Simulation summary

Q: What does PET-OMAD-S+D3(BJ) (machine-learned potential) give for AlSiCN in P3m1 (+3% biaxial strain in the (11-20) plane, other dimensions held)?
A: The ΔE vs. the undeformed cell is 27.79 meV atom⁻¹ and the mean in-plane stress (negative in compression) is 13.74 GPa.

Task: estimate the SevenNet-0 (machine-learned potential) result for SrRhSi in P4/nmm (remark: doubtful: it relaxed to a cell whose proportions differ from the given one's by over 8%).
Answer: volume 23 Å³/atom

Task: estimate the LDA result for intermetallic Zr₃Ti₃AgIn in R3, no. 146.
Answer: average DOS within approximately ±0.4 eV of the Fermi level 1.049 states/eV per atom

Task: estimate the PBEsol result for Au₂GeSb in R3̄m, no. 166.
Answer: formation enthalpy 0.0 eV atom⁻¹

Q: What does PBEsol give for intermetallic WPd₃ in Fmmm, no. 69?
A: The average DOS within approximately ±0.4 eV of the Fermi level is 0.641 states/eV per atom and the maximum zone-centre phonon frequency ω_max of the modelled cell is 251.4 cm^-1.

Task: estimate the HSE03 result for Au₂Ni₄MnMgN₂ in I4/mmm, no. 139 (biaxially strained by -2% in the (100) plane) (remark: not the ground state).
Answer: magnetization M 0.6 μB/atom

Task: estimate the WC result for LaRh₂NiB (lanthanum rhodium nickel boride) in P4/mmm, no. 123.
Answer: average DOS within approximately ±0.2 eV of the Fermi level 0.177 states/eV per atom

Q: What does HISS give for NiAs-type ScTe in P6₃/mmc, no. 194 (biaxially strained by -2% in the (112̄0) plane)?
A: The computed E_gap is 0.0 eV.

Q: What does LDA give for SrAgO₂ (strontium silver oxide) in C2/m, no. 12 (-1.2% [001] uniaxial strain)?
A: The computed lowest direct band-gap energy E_dir is 0.851 eV.

Q: What does PBEsol give for ZrCaP₂O₈ in C2/m, no. 12 (remark: doubtful)?
A: The hole eff. mass (directional harmonic avg.) is 3.419 m_e.

Task: estimate the r2SCAN+D3(BJ) result for Ti3S5Se in Cm.
Answer: mass density 3.612 g/cm3, mean NN distance 2.414 Å, unit-cell parameter a 12.98 Å, b 3.424 Å, cell parameter along the c axis 8.284 Å and ∠(a, c) of the conventional cell 107.1 deg

Q: What does r2SCAN give for YSc2In3S6 in C2/m?
A: The formation enthalpy is -1.6 eV atom⁻¹.

Task: estimate the HSE06 result for HgTe (mercury telluride) in Pmmn, no. 59.
Answer: computed lowest direct band-gap energy E_dir 0.497 eV
As measured, HgTe (F-43m) has a band gap of 0.0 eV (300 K).

Q: What does r2SCAN give for RuGe₂ (ruthenium germanide) in C2/m, no. 12 (+1% [100] uniaxial strain)?
A: The average DOS within approximately ±0.2 eV of the Fermi level is 0.162 states/eV per atom, the ΔE vs. the undeformed cell is 1.300 meV atom⁻¹ and the axial stress under uniaxial loading (tensile positive) is 2.842 GPa.

Task: estimate the PBEsol result for Li2YO6I in R-3 (at 16 GPa).
Answer: static dielectric constant ε_0 12

Q: What does r2SCAN give for CdCu₂SiS₂Te₂ in C2, no. 5 (+2% [001] uniaxial strain)?
A: The volume is 23 Å³/atom.

Task: estimate the LDA result for CaLa₂Te₃ (calcium lanthanum telluride) in P3̄m1, no. 164 (+5.4% shear, axes [0001] and [11̄00]).
Answer: average DOS within approximately ±0.2 eV of the Fermi level 0.480 states/eV per atom, ΔE vs. the undeformed cell 14.56 meV atom⁻¹ and shear stress 2.789 GPa

Task: estimate the PBEsol result for intermetallic Hf₂ZrPd₃Zn₆ in Imm2, no. 44 (remark: without LO-TO splitting).
Answer: ω_max(Γ) 220 cm^-1

Task: estimate the GW (G0W0 from HSE06) result for GaPOS₃ in P1, no. 1 (+2.4% strain along the [001] axis, no transverse cell relaxation).
Answer: computed lowest direct band-gap energy E_dir 5.295 eV

Task: estimate the r2SCAN+rVV10 result for Hg₅PbSe₂Te₄ in Cm, no. 8 (external pressure of 2 GPa).
Answer: volume 32 Å³/atom

Task: estimate the HISS result for Mg2ZnCo2O5 in Imm2.
Answer: maximum site-projected spin moment 2.613 Bohr magnetons

Q: What does PET-OMAD-S (machine-learned potential) give for ZnLi₂SiS₄ in I4̄2m, no. 121?
A: The volume is 19 Å³/atom.

Q: What does r2SCAN give for ordered FrNaTe₀.₇₅Se₀.₂₅ in I4mm, no. 107?
A: The static dielectric constant ε_0 is 9.

Q: What does LDA give for Sn₃WS₃Se₅ in P3m1, no. 156?
A: The average DOS within approximately ±0.4 eV of the Fermi level is 0.242 states/eV per atom.